Simulation summary

According to PBE+U, LiCr$_{3}$Al$_{8}$O$_{17}$ [Cm, No. 8] has a net magnetic moment μ of 0.1 μB/atom.
According to DFT (PBEsol), TaIrCo$_{2}$ [P4/mmm, No. 123] has a basal-plane ρλ of 10.91 10⁻¹⁶ Ω m² and a ρλ figure of merit for c-axis transport of 8.503 10⁻¹⁶ Ω m².
According to DFT (PBEsol), a 2D form of InSbSeTe$_{2}$ (at the lattice parameters of BiSbSeTe$_{2}$) (remark: without LO-TO splitting) has a highest phonon wavenumber at q = 0 (without LO–TO splitting) of 176 cm-1.
At the PBE0@PBE level, a sheet of HfZrS4 shows an electron affinity of 4.5 eV.
According to DFT (PBE), Cd$_{2}$SSe [P3m1, No. 156] (remark: without LO-TO splitting) has a highest phonon wavenumber at q = 0 (without LO–TO splitting) of 248 cm-1.
At the AM05 level, MnBi [P6$_{3}$/mmc, No. 194] (+2.4% (0001) biaxial strain) shows an electronic density of states near the Fermi level (within about 0.2 eV) of 0.478 states/eV per atom, an average v$_{F}$ of 5.253 10⁵ m/s, a spin polarisation of the electronic states near the Fermi level of 4.41 %, a largest on-site spin moment of 3.507 Bohr magnetons and an average in-plane stress (tensile positive) of 2.678 GPa. Experimentally, unstrained MnBi (NiAs type, P63/mmc) has an ordered moment of 3.95 μB (for Mn, neutron diffraction).
At the B3LYP level, α-VSO$_{5}$ [P4/n, No. 85] (antiferromagnetic order between adjacent (100) planes) shows a theoretical direct band gap of 4.009 eV and a largest on-site spin moment of 1.028 Bohr magnetons.
According to DFT (PBE), NiPdGeSi [Pm, No. 6] has an electronic density of states near the Fermi level (within about 0.2 eV) of 0.293 states/eV per atom.
According to DFT (LDA), BaSrZrSnO$_{6}$ [F-43m, No. 216] (remark: doubtful: it includes the strain energy of another functional's geometry) has a heat of formation of -3.2 eV/atom.
At the PBE+D3(BJ) level, CdZnTe2 [P3m1] shows an effective mass of electrons of 0.07 m₀.
According to MACE-MPA-0 (machine-learned potential), WMo$_{7}$N$_{8}$ [P2/m, No. 10] (uniaxial [100] strain of +3%) has an average volume per atom of 10 Å^3/atom.
According to DFT (PBE), GeSi$_{3}$O$_{8}$ [C2, No. 5] (+1.5% (001) biaxial strain) has a lattice parameter along the a axis of 7.292 Å, a lattice parameter b of 7.285 Å, a c of 7.080 Å, a mass per unit volume of 2.516 g/cm^3, a mean nearest-neighbor separation of 1.650 Å and a smallest first-neighbour distance of silicon of 1.634 Å.
According to GFN1-xTB (tight binding), CoNiSi2 [Pmc21] (+3% biaxial strain in the (010) plane, other dimensions held) has a strain-induced change in total energy of 21.82 meV atom⁻¹ and an average in-plane stress (tensile positive) of 7.973 GPa.
According to Stillinger-Weber (force field), Cd$_{4}$Zn$_{2}$S$_{5}$Te [P3m1, No. 156] (remark: without LO-TO splitting) has a highest phonon wavenumber at q = 0 (without LO–TO splitting) of 437 cm-1.
According to GW (G₀W₀@PBE), cubic PbTiO$_{3}$ (Pmmm prior to relaxation) has a theoretical energy gap of 3.0 eV.
At the DFT (PBE) level, Hg$_{2}$SnSe$_{2}$Te [Imm2, No. 44] (at the lattice parameters of Pb$_{2}$SnSe$_{2}$Te) shows an electronic density of states near the Fermi level (within about 0.2 eV) of 0.357 states/eV per atom.